{"compound": "zircon (ZrSiO4)", "system": "zirconium–oxygen divacancy, lowest-energy configuration for each charge state", "method": "HSE06 hybrid DFT", "remark": "not checked against measurements", "lowest eigenvalue of the elastic dipole tensor in charge state -2, with the Fermi level at the VBM (positive for lattice expansion) [eV]": 8.5, "P2 (principal elastic dipole components ordered P1 ≤ P2 ≤ P3, positive = expansive), q = -2, EF = E_VBM [eV]": 11.8, "maximum eigenvalue of the elastic dipole tensor Pij for q = -2 and EF = E_VBM (positive = expansive) [eV]": 25.3}
{"compound": "isolated system of one neutral manganese atom and one neutral thallium atom", "system": "lowest-lying state found, unrestricted orbitals", "method": "scalar-relativistic r2SCAN", "total spin squared ⟨S²⟩ at an interatomic distance of 1.3 Å": 12.01, "total spin squared ⟨S²⟩ at an interatomic distance of 1.4 Å": 3.08, "total spin squared ⟨S²⟩ at an interatomic distance of 1.5 Å": 6.88, "total spin squared ⟨S²⟩ at an interatomic distance of 1.6 Å": 6.78, "total spin squared ⟨S²⟩ at an interatomic distance of 1.8 Å": 6.77, "total spin squared ⟨S²⟩ at an interatomic distance of 2 Å": 6.89}
{"compound": "wurtzite ZnO with Na on 4.17% of the cation sites and Al on 4.17% of the cation sites", "system": "stress-free, one quasi-random Zn44Na2Al2O48 cell, single domain", "method": "DFT (PBEsol)", "remark": "the same calculation in r2SCAN+rVV10 missed its lab check", "piezoelectric coefficient d33 [pm/V]": 11.8, "piezoelectric coefficient d31 [pm/V]": -5.9, "piezoelectric coefficient d15 [pm/V]": -13.2, "effective piezoelectric coefficient d33,f of a clamped film along c [pm/V]": 5.89}
{"compound": "two-layer HfS2 with antiparallel alignment and atomic planes ordered AbC AcB from bottom to top", "system": "εxx = εyy = -2%, atomic planes listed from the bottom, A/B/C for anions and a/b/c for cations", "method": "optB86b-vdW", "remark": "not checked against measurements; sensitive to the choice of valence shells", "distance from the top atomic plane of the lower layer to the bottom atomic plane of the upper layer [angstrom]": 3.018}
{"compound": "Si–N bond cleavage in the silicon nitride cluster model Si(NH2)3-NHSiH3 by HF with acetic acid in aqueous solution", "system": "associative route in 1 M pre-associated etchant with 3 extra explicit solvent waters", "method": "PBE0-D3(BJ)/SMD//B3LYP-D4", "remark": "this method missed its lab check; probably overstates the barrier, as another protonated group would leave first; ωB97M-V's Si-N barriers are far below those from measured etch rates", "ΔG‡ at 25 °C (maximum rise in G from the reactants or any prior minimum) [kJ mol⁻¹]": 31.3, "log₁₀(k_TST/s⁻¹) per bond (25 °C, [preassociated etchant] = 1 M)": 7.3}
{"compound": "dissociative electron capture by gaseous FeI2(CO) to give FeI(CO) + I⁻", "method": "B2GP-PLYP-D3(BJ)//ωB97X-D3(BJ)", "remark": "not checked against measurements", "reaction threshold energy from thermochemistry at 0 K [eV]": -0.97}
{"compound": "dissociation of MoO3 into MoO2 and O in the gas phase", "method": "PBE0-D3(BJ)//ωB97X-D3(BJ)", "remark": "not checked against measurements", "bond dissociation energy D_0 [eV]": 5.71}
{"compound": "wurtzite-type GaN with calcium substituted on 12.5% and hafnium on 12.5% of the cation sites", "system": "zero pressure, one Ga36Ca6Hf6N48 SQS", "method": "HSE06 on r2SCAN+rVV10 geometries", "remark": "this method missed its lab check", "theoretical VBM–CBM gap (counting any defect levels) [eV]": 2.39}